First-principles data

Task: estimate the r2SCAN meta-GGA result for Hf2ZrTe3H6 in #8 (remark: doubtful).
Answer: electron effective mass 0.30 m₀

Q: What does r2SCAN+rVV10 give for CdAlAsO in Pca21?
A: The electron effective mass is 0.14 m₀.

Q: What does DFT (PBEsol) give for KSr2Nb3O10 in #123?
A: The electron effective mass is 0.40 m₀.

Task: estimate the AM05 result for Sr3CaS2O2 in Cmmm.
Answer: electron effective mass 0.42 m₀

Q: What does DFT (PBEsol) give for RbLiCaTe2 in #119?
A: The electron effective mass is 0.56 m₀.

Q: What does r2SCAN meta-GGA give for NaAgPtCl6 in #149?
A: The electron effective mass is 1.77 m₀.

Q: What does DFT (PBEsol) give for Al4ZrTiO10 in Amm2 (remark: doubtful)?
A: The electron effective mass is 3.80 m₀.

Q: What does HSE06 hybrid DFT give for Li2CdSiSeTe3 in #8 (remark: doubtful)?
A: The electron effective mass is 0.26 m₀.

Q: What does LAK give for InGaAl2Sb4 in P-4m2?
A: The electron effective mass is 0.06 m₀.

Q: What does DFT (PBEsol) give for K3Na6AsP2 in Immm?
A: The electron effective mass is 0.10 m₀.

Task: estimate the MS-B86bl result for CsNO3 in #155.
Answer: electron effective mass 2.22 m₀

Q: What does HSEsol give for In3Al4SbAs6 in #8?
A: The electron effective mass is 0.09 m₀.